Calculated properties

GFN1-xTB (tight binding) predicts that InGaAl₂P₄ in R3m, No. 160 (superlattice period 1 + 1) has an atomic volume of 22.7 Å³/atom. PBE predicts that Ga2AlInN2As2 in P3m1 (2 + 2 superlattice) has an atomic volume of 18.4 Å³/atom. PBEsol predicts that CoZnOTe in P3m1, No. 156 has an atomic volume of 17.1 Å³/atom. BLYP predicts that CuAgIn₅Sn in P4mm, No. 99 (superlattice period 1 + 1) has an atomic volume of 26.8 Å³/atom. PBEsol gives ordered Hf₀.₅Ti₀.₅Si in Pmc2₁, No. 26 (superlattice period 3 + 3) an atomic volume of 15.7 Å³/atom. PBEsol predicts that Sc₂TaNbRu₄ in P4/mmm, No. 123 (superlattice period 1 + 1) has an atomic volume of 15.5 Å³/atom. PBEsol gives Co2Sb2PS in Pm an atomic volume of 16.2 Å³/atom. r2SCAN gives Al₂Ga₂SbAs₃ in P3m1, No. 156 (superlattice period 4 + 4) an atomic volume of 24.4 Å³/atom.